Computed values

wurtzite ZnO, vanadium atom occupying a Zn lattice site, charge +1, spin 1, about C3v symmetry, nucleus: Zn with 4 O at 1.95 to 2.02 Å, 3.27 Å from the atom with the most spin, mean of 6 alike by PBEsol on HSE06 geometries (remark: the isotropic part lacks core polarization) -> isotropic part of the zinc-67 hyperfine coupling 5.86 MHz, axial component (A∥ − A_iso)/2 of the ⁶⁷Zn hyperfine tensor 0.18 MHz